Simulation summary

[r2SCAN with half a core hole] a-InGaZnO₄ (low density, 4.75 g/cc), O atom (neighbours Zn at 2.06 Å (which has 4 O), In at 2.07 Å (4 O), In at 2.09 Å (5 O)), defect-free, melt-quenched sample 4, broadened by 1 eV, energy scale aligned to the experimental peak of ZnO (remark: not checked against measurements; a learned potential made the glass): O K-edge σ_abs at peak 1 of 4 = 1.00 Mb, O K-edge XAS intensity at the top of peak 2 of 4 (as a cross section) = 0.61 Mb, O K-edge XANES peak cross-section (peak 3 of 4) = 0.71 Mb, σ_peak (O K-edge, peak 4 of 4) = 0.60 Mb
[HISS] monoclinic HfO2 (P21/c), Os on Hf's site, net spin 2 μB at charge 0 and 1 μB at charge -1 (remark: this method missed its lab check): trap level Et − Ev (0/−1) = 4.07 eV, trap depth Ec − Et (0/−1) = 2.50 eV
[r2SCAN on r2SCAN+rVV10 geometries] α-cristobalite SiO2(101) with 4.9 single silanols per nm², Hf atom (in C6H20HfN3O3Zr; bonded to 3 O, and to 2 O of the surface) of the adsorbed product of the step Hf-O-H* + Zr(NMe2)4 → Hf-O-Zr(NMe2)3* + HNMe2 (earlier: HfCl4 binds at O-H and loses Cl as HCl, then H2O replaces the grafted group's Cl with OH, releasing HCl (three times)), coverage 0.61 per nm² (remark: the product may have lower forms): Bader atomic charge q(Hf) in the electronic ground state = 2.60 e
[BEEF-vdW on rescaled rev-vdW-DF2 geometries] Br in place of one Mo atom 0.7 Å below the Mo(111) surface, Br relaxes off the site (remark: the same calculation in rev-vdW-DF2 missed its lab check on pure metals): ΔE for host + HBr(g) → host with Br replacing one Mo + ½ H₂(g) + Mo(s) = -1.00 eV, energy of the impurity at this site relative to the same kind of site 5.2 Å deep (negative means more stable here) = -5.17 eV
[r2SCAN ΔSCF on r2SCAN+rVV10 geometries] Ru(0001) surface with a monolayer of hydrogen adsorbed at fcc hollow sites, C atom (in C9H24NO3Si, which has no bond to the surface; bonded to 2 H, O and C; 3.9 Å above the adsorbate-free surface's top heavy atom) of reacted (3-aminopropyl)triethoxysilane (turned into C9H24NO3Si (with H from the slab, with no bond to the surface)), adsorption density 0.63 nm⁻² (remark: not checked against measurements; other products may be lower; the hole is probably overscreened in this small cell): core-level C 1s binding-energy shift (relative to C bonded to 2 H, O and C in gaseous APTES, after adding the adsorbate-free surface's work function) = -0.30 eV, final-state (screening) part of the C 1s shift (relative to C bonded to 2 H, O and C in gaseous APTES, after adding the adsorbate-free surface's work function) = -1.45 eV